Computed values

crystal & case & method & remark & result \\
\hline
Pt(111)/amorphous ZrO2/Pt(111) stack & mean line of the regular O atoms 3 to 5.5 Å from the metal in the amorphous ZrO2 in a stack & LAK ΔSCF on r2SCAN geometries & one small model of the interface; the oxide's binding energies are probably too high & O 1s CEBE (zero at E_F, scale calibrated to one measured line) 529.13 eV \\
hydroxylated m-HfO2(-111) slab with 2.3 singly coordinated and 2.3 bridge-bonded OH groups per nm² of surface & O atom (bonded to C and Hf, and to Hf of the surface; one of 2 alike) of intact adsorbed Hf(OtBu)4, surface concentration Γ = 0.57 nm⁻² & PBEsol ΔSCF on r2SCAN+rVV10 geometries & its lab check passed, but had no case like this & O 1s binding energy (referenced to the vacuum level of the adsorbate-free surface, calibrated to one measured line) 536.13 eV; O 1s binding energy shift relative to the substrate peak 0.78 eV \\
hydroxyl-covered monoclinic ZrO2(-111) with a bridging OH density of 4.5 × 10¹⁴ cm⁻² & surface O atom (bonded to H and Zr; accepting an H bond from N, accepting an H bond from O; 0.4 Å above the adsorbate-free surface's top heavy atom) beside intact adsorbed NH3, surface concentration Γ = 0.75 nm⁻² & r2SCAN ΔSCF on r2SCAN+rVV10 geometries & its lab check passed, but had no case like this; a bond of the surface opens & O 1s binding energy (referenced to the vacuum level of the adsorbate-free surface, calibrated to one measured line) 535.49 eV; O 1s binding energy shift relative to the substrate peak 0.83 eV; initial-state part of BE(O 1s) − BE(substrate O 1s) -0.22 eV; final-state contribution to the O 1s core-level shift relative to the substrate peak 1.05 eV \\
OH-terminated amorphous SiO2 (4.1 OH nm⁻²) & surface O atom (bonded to H and Si, and to Hf of the adsorbate; 0.6 Å below the adsorbate-free surface's top heavy atom) beside intact adsorbed Hf(OEt)4, surface concentration Γ = 0.34 nm⁻² & r2SCAN ΔSCF on r2SCAN+rVV10 geometries & its lab check passed, but had no case like this; one small patch, and a learned potential made the glass; the surface is metastable, as it has a lower form; at best metastable, as a reacted form is lower & O 1s binding energy (referenced to the vacuum level of the adsorbate-free surface, calibrated to one measured line) 539.40 eV; O 1s binding energy shift relative to the substrate peak 1.19 eV; initial-state part of BE(O 1s) − BE(substrate O 1s) 0.92 eV; final-state contribution to the O 1s core-level shift relative to the substrate peak 0.27 eV \\
bare (010) face of beta-Ga2O3 & surface O atom (bonded to 2 Ga, and to Mo of the adsorbate; 0.2 Å above the adsorbate-free surface's top heavy atom) beside reacted MoO2Cl2 (split into ClMoO2 (on Ga and O) and Cl (on Ga)), surface concentration Γ = 0.73 nm⁻² & HSE06 ΔSCF on r2SCAN+rVV10 geometries & its lab check passed, but had no case like this; the surface is metastable, as it has a lower form; other products may be lower & O 1s binding energy (referenced to the vacuum level of the adsorbate-free surface, calibrated to one measured line) 537.31 eV; O 1s binding energy shift relative to the substrate peak 1.02 eV \\
clean anatase TiO2(101) surface & O atom (bonded to C, and to Ti of the surface; accepting an H bond from O) of intact adsorbed acetylacetone (enol), surface concentration Γ = 0.86 nm⁻² & r2SCAN ΔSCF on r2SCAN+rVV10 geometries & - & O 1s binding energy (referenced to the vacuum level of the adsorbate-free surface, calibrated to one measured line) 537.70 eV; O 1s binding energy shift relative to the substrate peak 2.12 eV; initial-state part of BE(O 1s) − BE(substrate O 1s) 0.85 eV; final-state contribution to the O 1s core-level shift relative to the substrate peak 1.27 eV \\
hydroxylated wurtzite ZnO(0001) surface with 5.6 OH per nm² in bridge sites & surface O atom (bonded to H and 2 Zn; accepting an H bond from O; 0.2 Å above the adsorbate-free surface's top heavy atom) beside the adsorbed product of the step O-H* + InEt3 → O-InEt2* + C2H6, surface concentration Γ = 0.92 nm⁻² & PBEsol ΔSCF on r2SCAN+rVV10 geometries & its lab check passed, but had no case like this; the slab has an unscreened polarization field; the slab's own field lowers the top's lines by roughly 0.2 eV against the substrate's; the product may have lower forms & O 1s binding energy (referenced to the vacuum level of the adsorbate-free surface, calibrated to one measured line) 534.52 eV; O 1s binding energy shift relative to the substrate peak 1.00 eV \\
pristine aluminum (111) substrate & O atom (bonded to 3 Al of the surface) of reacted CO2 (split into O (on Al) and CO (on Al)), surface concentration Γ = 0.91 nm⁻² & PBEsol ΔSCF on r2SCAN+rVV10 geometries & its lab check passed, but had no case like this; other products may be lower & binding energy of the O 1s photoemission line (zero at the Fermi level, calibrated using one measured line) 531.03 eV \\
Ru(0001), with a quarter layer of O in hcp hollows (2×2) & O atom (in a molecule with no bond to the surface; bonded to C and Si) of intact adsorbed SiMe3(OEt), coverage 0.99 per nm² & RPBE ΔSCF on r2SCAN+rVV10 geometries & its lab check passed, but had no case like this & binding energy of the O 1s photoemission line (zero at the Fermi level, calibrated using one measured line) 531.73 eV \\
bare (0001) face of beta-Si3N4 & O atom (in C5MoO5; bonded to C, and to Si of the surface; O-C 1.27 Å, O-surface Si 1.84 Å) of reacted Mo(CO)6 (split into C5MoO5 (on N and Si) and CO (on N and Si)), surface concentration Γ = 0.67 nm⁻² & PBEsol ΔSCF on r2SCAN+rVV10 geometries & its lab check passed, but had no case like this; the surface is metastable, as it has a lower form; other products may be lower & O 1s binding energy (referenced to the vacuum level of the adsorbate-free surface, calibrated to one measured line) 538.38 eV \\
OH/H-terminated Si(100)-(2×1) (one of each per dimer, all OH on the same side of the dimer row) & surface O atom (bonded to H and Si, and to Ti of the adsorbate; level with the adsorbate-free surface's top heavy atom) beside intact adsorbed Ti(OMe)4, surface concentration Γ = 0.85 nm⁻² & HSE06 ΔSCF on r2SCAN+rVV10 geometries & its lab check passed, but had no case like this; the surface is metastable, as it has a lower form; at best metastable, as a reacted form is lower & O 1s binding energy (referenced to the vacuum level of the adsorbate-free surface, calibrated to one measured line) 536.91 eV \\
OH-terminated amorphous Ta2O5 (4.7 OH nm⁻²) & surface O atom (bonded to 2 Ta, and to Zr of the adsorbate; 1.6 Å below the adsorbate-free surface's top heavy atom) beside the adsorbed product of the step O-H* + Zr(NEtMe)4 → O-Zr(NEtMe)3* + HNEtMe, surface concentration Γ = 0.79 nm⁻² & PBEsol ΔSCF on r2SCAN+rVV10 geometries & its lab check passed, but had no case like this; one small patch, and a learned potential made the glass; the surface is metastable, as it has a lower form; the product may have lower forms & O 1s binding energy (referenced to the vacuum level of the adsorbate-free surface, calibrated to one measured line) 535.04 eV; O 1s binding energy shift relative to the substrate peak -0.30 eV \\
hydroxylated (0001) surface of α-Al2O3 with a bridging OH density of 15.3 nm⁻² & surface O atom (bonded to H and 2 Al, and to Al of the adsorbate; donating 2 H bonds to O; 0.2 Å above the adsorbate-free surface's top heavy atom) beside intact adsorbed Al2Me6, surface concentration Γ = 0.73 nm⁻² & r2SCAN ΔSCF on r2SCAN+rVV10 geometries & its lab check passed, but had no case like this; partly dissociated, with a bond stretched by over 18% & O 1s binding energy (referenced to the vacuum level of the adsorbate-free surface, calibrated to one measured line) 536.50 eV; O 1s binding energy shift relative to the substrate peak 2.26 eV; initial-state part of BE(O 1s) − BE(substrate O 1s) 1.84 eV; final-state contribution to the O 1s core-level shift relative to the substrate peak 0.42 eV \\
hydroxyl-covered hexagonal La2O3(0001) bearing 10.0 OH groups per square nanometer & O atom (in CH4AlO; bonded to H and Al, and to La of the surface; accepting 2 H bonds from O) of the adsorbed product of the step O-AlMe2* + H2O → O-AlMe(OH)* + CH4 (earlier: AlMe3 monomer binds at O-H and loses Me as CH4), surface concentration Γ = 0.83 nm⁻² & r2SCAN ΔSCF on r2SCAN+rVV10 geometries & its lab check passed, but had no case like this; one of several forms of this termination; the surface is metastable, as it has a lower form; the product may have lower forms; a little less sure, as it converged slowly & O 1s binding energy (referenced to the vacuum level of the adsorbate-free surface, calibrated to one measured line) 535.92 eV \\
pristine molybdenum (110) substrate & O atom (bonded to H and C, and to Mo of the surface) of intact adsorbed 2,2,6,6-tetramethyl-3,5-heptanedione (enol), surface concentration Γ = 0.65 nm⁻² & r2SCAN ΔSCF on r2SCAN+rVV10 geometries & its lab check passed, but had no case like this & binding energy of the O 1s photoemission line (zero at the Fermi level, calibrated using one measured line) 533.59 eV \\
hydroxylated cubic bixbyite In2O3(111) (3.4 bridging OH/nm²) & surface O atom (bonded to 3 In, and to Hf of the adsorbate; 0.7 Å below the adsorbate-free surface's top heavy atom; one of 2 alike) beside reacted HfCl4 (split into Cl3Hf (on In and O) and Cl (on In)), surface concentration Γ = 0.56 nm⁻² & PBEsol ΔSCF on r2SCAN+rVV10 geometries & its lab check passed, but had no case like this; other products may be lower & O 1s binding energy (referenced to the vacuum level of the adsorbate-free surface, calibrated to one measured line) 534.42 eV; O 1s binding energy shift relative to the substrate peak 0.36 eV \\
bare Ir(111) & O atom (in C2CoNO3; bonded to C; O-C 1.17 Å) of reacted Co(CO)3(NO) (split into C2CoNO3 (on Ir) and CO (on Ir)), coverage 0.98 per nm² & r2SCAN ΔSCF on r2SCAN+rVV10 geometries & its lab check passed, but had no case like this; other products may be lower & binding energy of the O 1s photoemission line (zero at the Fermi level, calibrated using one measured line) 530.95 eV \\
bare GaN(10-10) & O atom (in C6O5W; bonded to C; 5.1 Å above the adsorbate-free surface's top heavy atom; one of 2 alike) of reacted W(CO)6 (split into C6O5W (on Ga and N) and O (on Ga)), coverage 1.01 per nm² & r2SCAN ΔSCF on r2SCAN+rVV10 geometries & its lab check passed, but had no case like this; other products may be lower & O 1s binding energy (referenced to the vacuum level of the adsorbate-free surface, calibrated to one measured line) 537.94 eV \\
amorphous HfO2 film with Ti3AlC(001) top and bottom electrodes & added O atom (bonded to 1 Al at 1.84 Å and 4 Ti at 2.03 to 2.08 Å; 4.0 Å into the electrode from the electrode's outer plane) at interstitial O (4.0 Å into the electrode from the electrode's outer plane) in a stack & PBEsol ΔSCF on r2SCAN geometries & atoms' shifts narrowly missed their lab check; one small model of the interface; the stack's own moments are left out & O 1s CEBE (zero at E_F, scale calibrated to one measured line) 531.80 eV \\
fluorinated bixbyite-type Y2O3(111) with 3.1 F atoms/nm² in bridge sites & surface O atom (bonded to H and 3 Y; 0.7 Å below the adsorbate-free surface's top heavy atom) beside reacted hexafluoroacetylacetone (enol) (split into C5HF6O2 (on Y) and H (on O)), surface concentration Γ = 0.52 nm⁻² & r2SCAN ΔSCF on r2SCAN+rVV10 geometries & its lab check passed, but had no case like this; other products may be lower & O 1s binding energy (referenced to the vacuum level of the adsorbate-free surface, calibrated to one measured line) 536.51 eV; O 1s binding energy shift relative to the substrate peak 2.54 eV; initial-state part of BE(O 1s) − BE(substrate O 1s) 1.35 eV; final-state contribution to the O 1s core-level shift relative to the substrate peak 1.19 eV \\
bare rutile SnO2(110) & O atom (in CHO2; bonded to C, and to Sn of the surface; one of 2 alike) of reacted HCOOH (split into CHO2 (on Sn) and H (on O)), coverage 0.78 per nm² & HSE06 ΔSCF on r2SCAN+rVV10 geometries & its lab check passed, but had no case like this; other products may be lower & O 1s binding energy (referenced to the vacuum level of the adsorbate-free surface, calibrated to one measured line) 538.93 eV; O 1s binding energy shift relative to the substrate peak 1.92 eV \\
bare Cu2O(111) & O atom (in CH3O3S; bonded to S; one of 2 alike) of reacted MeSO3H (split into CH3O3S (on Cu) and H (on O)), coverage 0.81 per nm² & r2SCAN ΔSCF on r2SCAN+rVV10 geometries & its lab check passed, but had no case like this; another termination may be more stable; the surface is metastable, as it has a lower form; includes a rearrangement of the slab; other products may be lower & O 1s binding energy (referenced to the vacuum level of the adsorbate-free surface, calibrated to one measured line) 536.67 eV; O 1s binding energy shift relative to the substrate peak 0.94 eV; initial-state part of BE(O 1s) − BE(substrate O 1s) -0.95 eV; final-state contribution to the O 1s core-level shift relative to the substrate peak 1.89 eV \\
pristine copper (111) substrate & O atom (bonded to C and Si; one of 3 alike) of intact adsorbed (3-aminopropyl)triethoxysilane, surface concentration Γ = 0.67 nm⁻² & r2SCAN ΔSCF on r2SCAN+rVV10 geometries & its lab check passed, but had no case like this; the hole is probably overscreened in this small cell & binding energy of the O 1s photoemission line (zero at the Fermi level, calibrated using one measured line) 532.26 eV \\
bare Co(0001) & O atom (bonded to C, and to 3 Co of the surface) of intact adsorbed CF3COOH, coverage 1.19 per nm² & PBEsol ΔSCF on r2SCAN+rVV10 geometries & its lab check passed, but had no case like this & binding energy of the O 1s photoemission line (zero at the Fermi level, calibrated using one measured line) 531.32 eV \\